First-principles data

monoclinic zirconia, Co substituting for Zr, Δμi = 0 for all elements, relative to the elemental phases by r2SCAN with HSE06 band edges (remark: not checked against measurements) → formation energy (EF = Eg/2) 8.62 eV, ground-state defect charge for EF − EV = Eg/2 -2 e
(CH3)2NNH2 on the (111) surface of copper by RPBE//rev-vdW-DF2 (remark: the same calculation in rev-vdW-DF2 missed its lab check) → adsorption energy ΔE_ads (exothermic negative) 0.20 eV, formation energy relative to CH4(g), NH3(g) and H2(g) 4.11 eV
an SnS-type monolayer of SnS, in a form with no polar shift, on the polar form's lattice by r2SCAN+rVV10 (remark: not checked against measurements) → energy relative to the polar phase 124.56 meV per 4-atom cell
the fcc Cu(111) / 7 atomic planes of Ta-terminated rock-salt TaN(111) / 3 atomic planes of bcc Ta(110) / fcc Cu(111) junction, listed from the bottom up, matched at 19:13:14:19 surface cells, strained by up to 3.9%, each crystal's close-packed rows turned from the last one's by 10° then 16° then 7°, the two leads aligned by RPBE (remark: the same calculation in r2SCAN missed its lab check; an idealized interface) → adhesion energy Wad between the bottom Cu and the TaN film 3.27 J/m², work of adhesion (between the TaN and the Ta) 4.38 J/m², interfacial adhesion energy between the Ta and the upper Cu 2.74 J/m²
reaction Mo(NH2)Cp2* → MoCp2* + NH2* on Mo/N-terminated β-Mo2N(001) by rev-vdW-DF2 → breaking Mo-N bond distance at the TS 2.69 Å, ν‡ (magnitude of the imaginary frequency, fixed slab) 269 1/cm, net QTAIM charge on the adsorbate in the transition state -1.00 e, zero-point energy contribution to the forward activation barrier -0.07 eV
SiO2 on the polar faces of 4H-SiC (model 3), C dangling bond (backed by three Si) (charge -1; 0.8 Å into the 4H-SiC from the interface at the C face (000-1) of 4H-SiC; nearest its centre are C at 0.0 Å, Si at 1.8 Å and Si at 1.8 Å) in a stack by PBEsol on HSE06 geometries (remark: atoms' shifts narrowly missed their lab check; one small model of the interface) → defect-induced initial-state O 1s binding-energy shift for one atom 3.2 Å from the defect center (higher-valued of 2 site types at that distance) -0.50 eV
Cl adatom on MnP-type RhSi(010), one per surface cell, surface area per cell: 142 Å² by PBEsol + Boltzmann transport (remark: the same calculation in r2SCAN missed its lab check on pure metals) → drift-momentum loss fraction 1 − p on electron scattering (specular = 0) 0.744, excess resistivity × film thickness per surface, thick-film limit, mean over current directions 142.61 μΩ cm nm, resistivity increase due to surface scattering times film thickness, per surface, for thick films carrying current along [100] 235.23 μΩ cm nm, resistivity increase due to surface scattering times film thickness, per surface, for thick films carrying current along [001] 49.99 μΩ cm nm, diffuse-scattering cross-section of a single defect 1.6 Å², excess ρ·t over the clean surface for a normalized defect density of 1 nm⁻² 3.01 μΩ cm nm
asymmetric 52.2° Σ75 CSL boundary (3 -4 0)/(2 -11 10) decorated with hydrogen in NiAl (structure type CsCl), putative ground state, 3.25 solutes/nm² by r²SCAN → nearest-neighbour H–Ni spacing (minimum) 1.56 Å, mean Voronoi cell volume of solute H 7.8 Å^3
gaseous Si(CH2tBu)Cl3, name: trichloro(neopentyl)silane by binary-encounter-Bethe (BEB) theory on Hartree-Fock orbitals with an ωB97M-V threshold (remark: not checked against measurements) → 100 eV total electron ionisation (EI) cross-section 23.3 Å², 200 eV total electron ionisation (EI) cross-section 18.3 Å², 500 eV total electron ionisation (EI) cross-section 10.6 Å², 1000 eV total electron ionisation (EI) cross-section 6.40 Å²
wurtzite ZnO (P63mc), interstitial Li, charge +1 by r²SCAN → lithium–oxygen separation for the 4th to 6th closest neighbouring oxygen atoms 2.57 Å, Li–O stretching force constant for the 4th to 6th nearest O atoms -0.9 eV/Å²
anatase TiO2 (I41/amd), interstitial Mo by DD-RSH-CAM (remark: a lower state may be missing; less sure for a partly filled d or f shell; this method missed its lab check) → (4+/5+) level relative to the valence band maximum 3.00 eV, (4+/5+) level's depth below the conduction band minimum 1.66 eV
reaction Rh(EtCp)(chd)* + O* → Rh(cyclo[C(CHCH3)CHCHCHCH])(chd)* + OH* on Rh(111), chd: 1,3-cyclohexadiene by harmonic transition-state theory on r2SCAN+rVV10//rev-vdW-DF2 (remark: the same calculation in rev-vdW-DF2 missed its lab check on barriers; the slab's lower magnetic state isn't used) → log₁₀(k1/s⁻¹), forward step, per site with θ = 1 for each adsorbed reactant, T = 200 °C 2.5, log₁₀(k1/s⁻¹), forward step, per site with θ = 1 for each adsorbed reactant, T = 300 °C 4.3, log₁₀(k1/s⁻¹), forward step, per site with θ = 1 for each adsorbed reactant, T = 400 °C 5.7, log10 kb (s⁻¹ per site, unit coverages) at 300 °C -13.5
non-crystalline In–Ga–Zn oxide with [In]:[Ga]:[Zn] = 10:1:1, O atom (of those within 4 Å) whose 1s level changes most at an O vacancy (charge +2) by LAK on r2SCAN geometries (remark: such values missed their lab check; a learned potential made the glass; some sites aren't minima in HSE06; some sites include a lasting rearrangement of the glass) → ¹⁷O NMR quadrupolar coupling magnitude abs(C_Q), averaged over 16 sites 2.98 MHz, minimum magnitude of the ¹⁷O quadrupolar coupling constant C_Q over 16 sites 1.36 MHz, greatest magnitude of C_Q = e²qQ/h for ¹⁷O among 16 sites 5.32 MHz, SD (1σ) of abs(C_Q) for ¹⁷O over 16 sites 1.03 MHz, average magnitude of C_Q = e²qQ/h for ¹⁷O over the 3 sites with a bonding environment of 3 In and 1 Zn 2.67 MHz, size of the quadrupole coupling C_Q of ¹⁷O (mean over the 6 sites where it's bonded to 4 In) 2.45 MHz
titanium (No. 194), Cr_Ti at an edge ⟨a⟩ dislocation with a prismatic glide plane, b = 1/3⟨11-20⟩, ξ ∥ [0001], gliding on (1-100), periodic images of the defect 9.2 Å apart along the line by RPBE on PBEsol geometries (remark: the same calculation in r2SCAN missed its lab check in other metals) → dislocation binding energy Eb (Eb > 0 means attraction) 0.56 eV
gaseous Si(OH), name: hydroxosilicon by B2GP-PLYP-D3(BJ)//ωB97X-D3(BJ) (remark: not checked against measurements) → vertical ionisation energy (VIE) 6.97 eV, AIE 6.59 eV, electron affinity (vertical) 0.23 eV, adiabatic EA 0.34 eV, vertical detachment energy (VDE) of the anion 0.45 eV
Mo–O bond cleavage in MoO2(OH)-OMoO2OH (a cluster model of MoO3) by H3PO4 in aqueous solution, 3 added explicit waters, c(etchant) = 1 mol/L, via initial addition of the new group to the metal by ωB97M-V/C-PCM//B3LYP-D4 (remark: this method missed its lab check; the change with temperature is unreliable; the metal has fewer neighbors than in many solids, so may react far more easily than its film; the metal may hold too few waters; ωB97M-V's barriers on metals are below measured ones; forms with a further bridge, which can be much lower, were left out) → log₁₀(k_TST/s⁻¹) per bond (80 °C, [etchant] = 1 M) 6.8, log₁₀(k_TST/s⁻¹) per bond (160 °C, [etchant] = 1 M) 5.5
amorphous SiO2 with 4.1 OH per nm², reaction [C4H11O2Si]* + Ru(tmm)(CO)3 → [C4H11O2Si]Ru(tmm)(CO)2* + CO (Ru(tmm)(CO)3 = tricarbonyl(trimethylenemethane)ruthenium) at a full inhibitor layer of butyltrihydroxysilane (bound by Si(nBu)(OH)3 + H* → SiC4H11O2* + H2O; 2.8 per nm²), 1.45 nm² cell, gas at 10 Pa by transition-state theory on ωB97M-V//r2SCAN+rVV10 (remark: not checked against measurements; one patch of a glass that a learned potential made; the separated products may be too high; the slab has a lower form; with estimated vibrations) → Arrhenius activation energy for product desorption into the gas phase at 250 °C 0.27 eV, log10 k in s⁻¹ for the product desorption step at 250 °C 12.5
otherwise clean silicon(001)-2×1, strained by +3.0% in-plane, reaction GeH3* → GeH2* + H* (decomposition of an adsorbed fragment; the group's H moves to a surface Si atom that is two bonds from its site, and its Ge atom bonds to a surface Si atom that is bonded to its site) at the two atoms of one dimer (Si-GeH3 and Si-H), periodic surface cell, 2.51 nm² by r2SCAN+rVV10 (remark: not checked against measurements; a bare dimer is flat rather than buckled in some state; on this stretched face a flat dimer may be lower) → reaction energy for forming the product at the most favourable site found -0.99 eV
the aqueous cleavage of the Si-N bond of Si(OH)3-NHBH2 (a cluster model of SiBN) by water, 3 further explicit waters, in pure water, associative path by r2SCAN-D4/SMD//B3LYP-D4 (remark: this method missed its lab check; in ωB97M-V/SMD it lies below a neighboring minimum, so is no barrier from that side) → free energy of TS1 with respect to the isolated reactants at 25 °C (Si–O formation with 2 H transfers) 76.6 kJ/mol
a-InGaZnO4 (cooling rate 3 K/ps), Ga atom (bonded to 5 O at 1.85 to 2.04 Å), quenched structure 5, no defects by r2SCAN with semicore states (remark: such values missed their lab check; a learned potential made the glass) → ⁷¹Ga quadrupolar coupling constant C_Q 12.5 MHz
amorphous HfO2, one Ne atom, at one cell's bottleneck, in a ring of 4 Hf and 4 O atoms, centred 1.37 Å from the nearest atom of the undisturbed glass, closest contact Ne to O 2.12 Å by r2SCAN+rVV10 (remark: a learned potential made the glass; bonds of the glass change) → distance covered in the barrier-crossing hop 4.5 Å, maximum displacement of any glass atom between the initial and final states of the hop 0.3 Å, Em of that single hop from its higher-energy site (coarser settings) 2.14 eV, migration energy Em for that individual jump from its deeper side, computed with coarser settings 3.02 eV
the reaction MoO(OH)* + H* → MoO* + H2O* on Si-terminated Mo3Si(110) by harmonic transition-state theory on optB88-vdW//rev-vdW-DF2 (remark: the same calculation in rev-vdW-DF2 missed its lab check on barriers; the saddle is only one stage's, and another may be higher; DFT didn't follow the whole path) → log₁₀(k1/s⁻¹), forward step, per site with θ = 1 for each adsorbed reactant, T = 200 °C 2.4, log₁₀(k1/s⁻¹), forward step, per site with θ = 1 for each adsorbed reactant, T = 300 °C 4.4, log₁₀(k1/s⁻¹), forward step, per site with θ = 1 for each adsorbed reactant, T = 400 °C 5.8, log10 kb (s⁻¹ per site, unit coverages) at 300 °C 10.7
aqueous half-reaction [Co(C2H3O2)(H2O)5]²⁺ + e⁻ ⇌ [Co(C2H3O2)(H2O)5]⁺, ligand, in any protonation state: acetate by LC-ωPBE-D3(BJ)/SMD//B3LYP-D4 with no outer waters and a literature proton hydration energy (remark: the same calculation in ωB97M-V/SMD missed its lab check; the method's mean absolute error on like measurements is 0.44 V) → standard redox potential (vs. SHE) 2.14 V
monoclinic (P21/c) Hf0.5Zr0.5O2 with Gd on 6.25% of the cation sites, Sc on 6.25% of the cation sites and compensating vacancies on 3.12% of the O sites, stress-free, one quasi-random Hf14Zr14Gd2Sc2O62 cell by r2SCAN+rVV10 → average Bader charge of Gd 2.19 e, average Bader charge of Hf 2.71 e, average Bader charge of Zr 2.67 e, average Bader charge of Sc 2.12 e, average Bader charge of O -1.36 e
V_O with added F near the a-Al2O3/a-SiO2 interface, z = 0.6 Å into amorphous Al2O3, with z = 0 at interface 1 by HSE (remark: one site in one model) → total spin magnetic moment (q = +1) 0.00 Bohr magnetons, d(F–Si), shortest bond of the F atom, q = +1 1.626 Å, IAO-based partial atomic charge on F at total charge +1 -0.46 e
the gas-phase reaction SbMe2(SMe) → SbMe2 + SMe by a collision-limit estimate on ωB97M-V//PBE0-D3(BJ) (remark: not checked against measurements) → log10 of an upper bound on the high-pressure rate constant in s⁻¹ at 200 °C -9.2, log10 of an upper bound on the high-pressure rate constant in s⁻¹ at 300 °C -4.4, log10 of an upper bound on the high-pressure rate constant in s⁻¹ at 400 °C -1.1
gas-phase bond fission of OsOF yielding OsO + F by B2GP-PLYP-D3(BJ)//ωB97X-D3(BJ) (remark: not checked against measurements; a ground state's spin is unsure; lacks the spin-orbit correction) → bond dissociation energy at 0 K 5.65 eV
non-crystalline Al2O3 with 7.2 surface OH groups per square nanometer, reaction C6H4N3* + H* → benzotriazole at a full inhibitor layer of benzotriazole (bound by benzotriazole + OH* → C6H4N3* + H2O; 3.6 per nm²), simulation cell cross-section 1.11 nm² by r2SCAN+rVV10 (remark: one patch of a glass that a learned potential made; other bonds change too; the slab has a lower form) → transition-state Bader charge of the reacting Al atom 2.59 e, transition-state Bader charge of the reacting O atom -1.59 e, transition-state Bader charge of the reacting H atom 0.60 e
SiGe (F-43m) at a substitutional Sb doping level of 3.7×10²⁰ cm⁻³ (Si-site dopant fraction x = 1.56%), atomically ordered alloy, neutral dopants on a regular lattice, r2SCAN cell of the dopant-free crystal, SOC off by LAK on r2SCAN geometries (remark: the same calculation in HSE06 missed its lab check) → optical mass m_opt of the unperturbed host bands filled to the same electron concentration 0.338 m_0, unscreened ħω_p (undoped host, rigid bands, same electron concentration) 1.22 eV
the gas-phase dissociative electron attachment e⁻ + MoO(acac) → Mo(acac) + O⁻, acac: acetylacetonato by B2GP-PLYP-D3(BJ)//ωB97X-D3(BJ) (remark: not checked against measurements; a ground state's spin is unsure) → thermochemical threshold at 0 K 6.12 eV
fluorine substituting for oxygen in amorphous indium gallium zinc oxide (In:Ga:Zn = 1:1:2), host O site with Zn/In/Zn/In neighbours originally at 1.98/2.11/2.13/2.21 Å, EF at CB minimum, w.r.t. ½F2 and ½O2 by DD-PBE0 (remark: a learned potential made the glass; not checked against measurements; one site in one model) → energy required to form the defect in charge state +1 -0.29 eV, energy required to form the defect in charge state -1 1.11 eV
bare RuAl(110), O atom (in C5CrO5; bonded to C and Cr) of reacted Cr(CO)6 (split into C5CrO5 (on Al and Ru) and CO (on Al and Ru)), coverage 1.00 per nm² by PBEsol ΔSCF on r2SCAN+rVV10 geometries (remark: its lab check passed, but had no case like this; other products may be lower) → O 1s core-electron binding energy (CEBE) from EF on a scale anchored to one measured line 531.13 eV